Simulation summary

Task: estimate the HSE06 on r²SCAN geometries result for an O atom (bonded to 4 In; 2.47 Å from the defect) at an O vacancy holding one H (charge -1; as H on metal; the missing O was bonded to 3 In and 1 Ga; nearest metals In at 1.9 Å, In at 2.0 Å, Ga at 2.1 Å, In at 2.7 Å and Ga at 3.7 Å) in amorphous InGaO_x (In/Ga = 3/1) (remark: such values missed their lab check; a learned potential made the glass; it may ionize in a larger cell; metals trap two of the electrons, and in HSE06 such forms are almost never as stable as charge +1).
Answer: electric quadrupole coupling constant C_Q of the O-17 nucleus -1.74 MHz

Task: estimate the r2SCAN meta-GGA result for an O atom (of a hydroxyl; neighbours Zn at 2.01 Å (which has 4 O), In at 2.24 Å (4 O); H at 0.977 Å; 0.98 Å from the defect) at interstitial H (charge -1; as a hydroxyl; nearest metals Zn at 2.5 Å, In at 2.7 Å, Zn at 2.7 Å, Zn at 2.8 Å and In at 3.1 Å) in amorphous In-Ga-Zn-O (In:Ga:Zn = 2:1:3) (remark: such values missed their lab check; a learned potential made the glass; metals trap two of the electrons, and in HSE06 such forms are almost never as stable as charge +1; includes a lasting rearrangement of the glass).
Answer: electric quadrupole coupling constant C_Q of the O-17 nucleus -5.60 MHz and asymmetry parameter η of the electric field gradient tensor 0.04

Q: What does r2SCAN meta-GGA give for an O atom (bonded to 4 Zn; 3.00 Å from the defect) at an O vacancy holding two H (charge 0; as two H on metals; the missing O was bonded to 4 Zn; nearest metals Zn at 1.6 Å, Zn at 2.1 Å, Zn at 2.1 Å, Zn at 2.7 Å and Zn at 3.5 Å) in amorphous GaZnO_x (Ga/Zn = 1/5) (remark: such values missed their lab check; a learned potential made the glass; includes a lasting rearrangement of the glass)?
A: The electric quadrupole coupling constant C_Q of the O-17 nucleus is -2.42 MHz and the asymmetry parameter η of the electric field gradient tensor is 0.51.

Q: What does HSE06 on r²SCAN geometries give for an O atom (bonded to 1 In and 2 Ga; to 2 In and 2 Ga without the defect; 3.60 Å from the defect) at an O vacancy holding one H (charge +1; as H on metal; the missing O was bonded to 2 In and 2 Zn; nearest metals Zn at 1.7 Å, Zn at 1.8 Å, In at 2.5 Å, In at 2.7 Å and Zn at 3.6 Å) in amorphous In-Ga-Zn-O (In:Ga:Zn = 3:1:1) (remark: such values missed their lab check; a learned potential made the glass)?
A: The electric quadrupole coupling constant C_Q of the O-17 nucleus is 5.17 MHz.

Task: estimate the LAK on r²SCAN geometries result for an O atom (bonded to 2 In and 2 Zn; to 3 In and 1 Zn without the defect; 2.53 Å from the defect) at an O vacancy with one H 3.3 Å away (charge -1; as H on metal; the missing O was bonded to 3 In and 1 Zn; the metals nearest to the vacant site are In at 1.7 Å, In at 2.1 Å, In at 2.5 Å, In at 2.7 Å and Zn at 3.7 Å) in amorphous In-Ga-Zn-O (In:Ga:Zn = 3:1:2) (remark: such values missed their lab check; a learned potential made the glass; it may ionize in a larger cell; metals trap two of the electrons, and in HSE06 such forms are almost never as stable as charge +1).
Answer: electric quadrupole coupling constant C_Q of the O-17 nucleus 2.68 MHz

Q: What does r2SCAN meta-GGA give for an O atom (bonded to 1 In, 2 Ga and 1 Zn; to 1 In, 1 Ga and 1 Zn without the defect; 3.33 Å from the defect) at interstitial H (charge +1; as a hydroxyl; nearest metals Ga at 2.6 Å, In at 2.7 Å, In at 2.7 Å, Zn at 3.2 Å and Ga at 3.2 Å) in amorphous In-Ga-Zn-O (In:Ga:Zn = 2:3:1) (remark: such values missed their lab check; a learned potential made the glass; includes a lasting rearrangement of the glass)?
A: The electric quadrupole coupling constant C_Q of the O-17 nucleus is 3.29 MHz and the asymmetry parameter η of the electric field gradient tensor is 0.37.

Task: estimate the HSE06 on r²SCAN geometries result for an O atom (bonded to 1 In and 2 Ga; 2.74 Å from the defect) at an O vacancy holding one H (charge +1; as H on metal; the missing O was bonded to 1 In and 2 Ga; nearest metals Ga at 1.9 Å, Ga at 2.1 Å, In at 2.2 Å, Ga at 3.6 Å and Ga at 3.6 Å) in amorphous InGaO_x (In/Ga = 1/5) (remark: such values missed their lab check; a learned potential made the glass).
Answer: electric quadrupole coupling constant C_Q of the O-17 nucleus 4.28 MHz

Task: estimate the HSE06 on r²SCAN geometries result for an O atom (bonded to 1 Ga and 2 Zn at 1.82 to 2.00 Å) in amorphous GaZnO_x (Ga/Zn = 1/2) (melt-quench model no. 7, without defects) (remark: such values missed their lab check; a learned potential made the glass).
Answer: electric quadrupole coupling constant C_Q of the O-17 nucleus 2.49 MHz

Task: estimate the LAK on r²SCAN geometries result for an O atom (bonded to 3 Ga; 3.45 Å from the defect) at an O vacancy (charge +2; the missing O was bonded to 3 Ga; nearest metals Ga at 2.2 Å, Ga at 2.5 Å, Ga at 2.6 Å, Ga at 2.8 Å and Ga at 3.1 Å) in amorphous In-Ga oxide (In:Ga = 2:1) (remark: such values missed their lab check; a learned potential made the glass; the structure isn't a minimum in HSE06).
Answer: electric quadrupole coupling constant C_Q of the O-17 nucleus 6.25 MHz

Q: What does r2SCAN meta-GGA give for an O atom (bonded to 4 In; 3.32 Å from the defect) at interstitial H (charge +1; as a hydroxyl; nearest metals Zn at 2.4 Å, In at 2.6 Å, In at 2.8 Å, In at 2.9 Å and In at 3.0 Å) in amorphous InZnO_x (In/Zn = 2/1) (remark: such values missed their lab check; a learned potential made the glass; the structure isn't a minimum in HSE06)?
A: The electric quadrupole coupling constant C_Q of the O-17 nucleus is -3.67 MHz and the asymmetry parameter η of the electric field gradient tensor is 0.66.

Q: What does r2SCAN meta-GGA give for an O atom (bonded to 3 In and 2 Zn at 1.96 to 2.37 Å) in amorphous In-Zn oxide (In:Zn = 1:3) (defect-free, quenched sample 5) (remark: such values missed their lab check; a learned potential made the glass; the sign means little, as η is near 1)?
A: The electric quadrupole coupling constant C_Q of the O-17 nucleus is -2.77 MHz and the asymmetry parameter η of the electric field gradient tensor is 0.94.

Q: What does LAK on r²SCAN geometries give for an O atom (bonded to 1 In, 1 Ga and 1 Zn; 2.01 Å from the defect) at interstitial H (charge -1; as a hydroxyl; nearest metals Ga at 2.5 Å, In at 2.7 Å, In at 2.8 Å, In at 3.2 Å and Ga at 3.2 Å) in amorphous In-Ga-Zn-O (In:Ga:Zn = 1:4:1) (remark: such values missed their lab check; a learned potential made the glass; metals trap two of the electrons, and in HSE06 such forms are almost never as stable as charge +1)?
A: The electric quadrupole coupling constant C_Q of the O-17 nucleus is 4.18 MHz.

Q: What does HSE06 on r²SCAN geometries give for an O atom (bonded to 3 Ga at 1.82 to 2.11 Å) in amorphous Ga2O3 (defect-free, quenched sample 5) (remark: such values missed their lab check; a learned potential made the glass)?
A: The electric quadrupole coupling constant C_Q of the O-17 nucleus is 4.88 MHz.

Task: estimate the HSE06 on r²SCAN geometries result for an O atom (bonded to 3 Ga and 1 Zn; to 2 Ga and 1 Zn without the defect; 2.95 Å from the defect) at interstitial H (charge -1; as a hydroxyl; nearest metals Zn at 2.2 Å, Zn at 2.4 Å, Ga at 2.5 Å, Ga at 3.0 Å and Ga at 3.0 Å) in amorphous GaZnO_x (Ga/Zn = 1/1) (remark: such values missed their lab check; a learned potential made the glass; metals trap two of the electrons; includes a lasting rearrangement of the glass).
Answer: electric quadrupole coupling constant C_Q of the O-17 nucleus -3.17 MHz

Q: What does HSE06 on r²SCAN geometries give for an O atom (bonded to 3 In and 1 Ga; 3.56 Å from the defect) at an O vacancy with one H 2.4 Å away (charge -1; as H on metal; the missing O was bonded to 1 In and 2 Ga; the metals nearest to the vacant site are Ga at 1.3 Å, In at 1.9 Å, Ga at 2.2 Å, Ga at 3.6 Å and In at 3.6 Å) in amorphous In-Ga oxide (In:Ga = 1:1) (remark: such values missed their lab check; a learned potential made the glass; metals trap two of the electrons, and in HSE06 such forms are almost never as stable as charge +1)?
A: The electric quadrupole coupling constant C_Q of the O-17 nucleus is 1.92 MHz.

Task: estimate the r2SCAN meta-GGA result for an O atom (bonded to 4 In; 3.65 Å from the defect) at interstitial H (charge -1; as H on metal; nearest metals Zn at 1.6 Å, In at 1.9 Å, Zn at 2.1 Å, Zn at 2.6 Å and Zn at 3.2 Å) in amorphous InZnO_x (In/Zn = 1/2) (remark: such values missed their lab check; a learned potential made the glass; usually not the lowest form at this charge; the sign means little, as η is near 1).
Answer: electric quadrupole coupling constant C_Q of the O-17 nucleus 0.74 MHz and asymmetry parameter η of the electric field gradient tensor 0.93

Task: estimate the r2SCAN meta-GGA result for an O atom (bonded to 2 In and 1 Ga; 3.13 Å from the defect) at an O vacancy (charge +2; the missing O was bonded to 1 In and 2 Ga; nearest metals Ga at 1.8 Å, In at 2.1 Å, Ga at 2.6 Å, Ga at 3.2 Å and In at 3.3 Å) in amorphous InGaO_x (In/Ga = 1/2) (remark: such values missed their lab check; a learned potential made the glass; includes a lasting rearrangement of the glass).
Answer: electric quadrupole coupling constant C_Q of the O-17 nucleus 5.22 MHz and asymmetry parameter η of the electric field gradient tensor 0.54

Task: estimate the r2SCAN meta-GGA result for an O atom (bonded to 1 In and 2 Zn; 3.81 Å from the defect) at interstitial H (charge -1; as a hydroxyl; nearest metals Ga at 2.4 Å, Ga at 2.5 Å, Zn at 2.5 Å, In at 2.7 Å and In at 2.7 Å) in amorphous In-Ga-Zn-O (In:Ga:Zn = 3:2:1) (remark: such values missed their lab check; a learned potential made the glass; it may ionize in a larger cell; metals trap two of the electrons, and in HSE06 such forms are almost never as stable as charge +1).
Answer: electric quadrupole coupling constant C_Q of the O-17 nucleus 4.68 MHz and asymmetry parameter η of the electric field gradient tensor 0.49

Q: What does HSE06 on r²SCAN geometries give for an O atom (bonded to 3 In and 1 Zn; 3.44 Å from the defect) at an O vacancy holding two H (charge +2; as one H on metal and a hydroxyl; the missing O was bonded to 3 In; nearest metals In at 2.1 Å, In at 2.1 Å, In at 2.2 Å, In at 3.0 Å and In at 3.5 Å) in amorphous In-Ga-Zn-O (In:Ga:Zn = 4:1:1) (remark: such values missed their lab check; a learned potential made the glass; the structure isn't a minimum in HSE06)?
A: The electric quadrupole coupling constant C_Q of the O-17 nucleus is -3.29 MHz.

Q: What does r2SCAN meta-GGA give for an O atom (bonded to 2 Ga and 1 Zn at 1.83 to 1.95 Å) in amorphous In-Ga-Zn-O (In:Ga:Zn = 1:1:4) (melt-quench model no. 5, without defects) (remark: such values missed their lab check; a learned potential made the glass; the sign means little, as η is near 1)?
A: The electric quadrupole coupling constant C_Q of the O-17 nucleus is -3.75 MHz and the asymmetry parameter η of the electric field gradient tensor is 1.

Task: estimate the HSE06 on r²SCAN geometries result for an O atom (bonded to 3 Ga at 1.82 to 2.07 Å) in amorphous Ga-Zn oxide (Ga:Zn = 5:1) (defect-free, quenched sample 4) (remark: such values missed their lab check; a learned potential made the glass).
Answer: electric quadrupole coupling constant C_Q of the O-17 nucleus 5.87 MHz

Task: estimate the LAK on r²SCAN geometries result for an O atom (bonded to 2 Ga and 1 Zn; 3.07 Å from the defect) at interstitial H (charge -1; as a hydroxyl; nearest metals Ga at 2.2 Å, Ga at 2.2 Å, Zn at 2.4 Å, Ga at 2.9 Å and Ga at 3.1 Å) in amorphous GaZnO_x (Ga/Zn = 2/1) (remark: such values missed their lab check; a learned potential made the glass; metals trap two of the electrons).
Answer: electric quadrupole coupling constant C_Q of the O-17 nucleus 5.53 MHz

Q: What does r2SCAN meta-GGA give for an O atom (bonded to 4 In; 2.60 Å from the defect) at interstitial H (charge -1; as H on metal; nearest metals Zn at 1.7 Å, In at 1.9 Å, Zn at 2.6 Å, In at 3.2 Å and In at 3.3 Å) in amorphous In-Ga-Zn oxide (In:Ga:Zn = 5:1:3) (remark: such values missed their lab check; a learned potential made the glass; usually not the lowest form at this charge; includes a lasting rearrangement of the glass)?
A: The electric quadrupole coupling constant C_Q of the O-17 nucleus is 2.52 MHz and the asymmetry parameter η of the electric field gradient tensor is 0.05.

Q: What does LAK on r²SCAN geometries give for an O atom (bonded to 2 In, 1 Ga and 1 Zn; 3.11 Å from the defect) at an O vacancy with one H 2.3 Å away (charge -1; as H on metal; the missing O was bonded to 3 In and 1 Ga; the metals nearest to the vacant site are In at 1.9 Å, In at 1.9 Å, Ga at 2.1 Å, In at 2.6 Å and Ga at 3.6 Å) in InGaZnO4 (amorphous) (remark: such values missed their lab check; a learned potential made the glass; it may ionize in a larger cell; metals trap two of the electrons, and in HSE06 such forms are almost never as stable as charge +1; the sign means little, as η is near 1)?
A: The electric quadrupole coupling constant C_Q of the O-17 nucleus is 1.02 MHz.

Q: What does HSE06 on r²SCAN geometries give for an O atom (bonded to 2 In, 1 Ga and 1 Zn; to 2 In and 1 Ga without the defect; 3.26 Å from the defect) at interstitial H (charge -1; as a hydroxyl; nearest metals In at 2.5 Å, Zn at 2.6 Å, In at 2.7 Å, In at 2.7 Å and Zn at 2.8 Å) in amorphous In-Ga-Zn oxide (In:Ga:Zn = 1:2:1) (remark: such values missed their lab check; a learned potential made the glass; it may ionize in a larger cell; metals trap two of the electrons, and in HSE06 such forms are almost never as stable as charge +1; includes a lasting rearrangement of the glass)?
A: The electric quadrupole coupling constant C_Q of the O-17 nucleus is -2.01 MHz.

Task: estimate the HSE06 on r²SCAN geometries result for an O atom (bonded to 2 In and 2 Zn; 2.83 Å from the defect) at an O vacancy (charge 0; the missing O was bonded to 4 Zn; nearest metals Zn at 1.5 Å, Zn at 1.6 Å, Zn at 1.7 Å, Zn at 2.9 Å and Zn at 3.2 Å) in amorphous In-Ga-Zn-O (In:Ga:Zn = 5:1:6) (remark: such values missed their lab check; a learned potential made the glass).
Answer: electric quadrupole coupling constant C_Q of the O-17 nucleus 2.05 MHz

Task: estimate the r2SCAN meta-GGA result for an O atom (bonded to 2 In and 2 Zn at 1.96 to 2.15 Å) in amorphous In-Ga-Zn-O (In:Ga:Zn = 2:1:2) (melt-quench model no. 7, without defects) (remark: such values missed their lab check; a learned potential made the glass).
Answer: electric quadrupole coupling constant C_Q of the O-17 nucleus -1.71 MHz and asymmetry parameter η of the electric field gradient tensor 0.41

Q: What does LAK on r²SCAN geometries give for an O atom (bonded to 3 In; 2.80 Å from the defect) at interstitial H (charge -1; as H on metal; nearest metals Zn at 1.7 Å, In at 1.9 Å, Zn at 2.9 Å, Zn at 3.3 Å and Zn at 3.4 Å) in amorphous In-Zn oxide (In:Zn = 1:1) (remark: such values missed their lab check; a learned potential made the glass; usually not the lowest form at this charge; includes a lasting rearrangement of the glass)?
A: The electric quadrupole coupling constant C_Q of the O-17 nucleus is 5.00 MHz.

Q: What does LAK on r²SCAN geometries give for an O atom (bonded to 2 In and 2 Zn; 2.83 Å from the defect) at interstitial H (charge -1; as H on metal; nearest metals Zn at 1.6 Å, Zn at 1.7 Å, Zn at 2.4 Å, Zn at 2.5 Å and In at 3.1 Å) in amorphous In-Zn oxide (In:Zn = 1:5) (remark: such values missed their lab check; a learned potential made the glass; usually not the lowest form at this charge)?
A: The electric quadrupole coupling constant C_Q of the O-17 nucleus is 2.89 MHz.

Task: estimate the r2SCAN meta-GGA result for an O atom (bonded to 1 In and 2 Ga; 2.60 Å from the defect) at interstitial H (charge -1; as H on metal; nearest metals Ga at 1.6 Å, In at 2.6 Å, Ga at 2.7 Å, Zn at 2.7 Å and Ga at 2.8 Å) in amorphous In-Ga-Zn-O (In:Ga:Zn = 2:1:1) (remark: such values missed their lab check; a learned potential made the glass; usually not the lowest form at this charge; the sign means little, as η is near 1).
Answer: electric quadrupole coupling constant C_Q of the O-17 nucleus -3.62 MHz and asymmetry parameter η of the electric field gradient tensor 0.91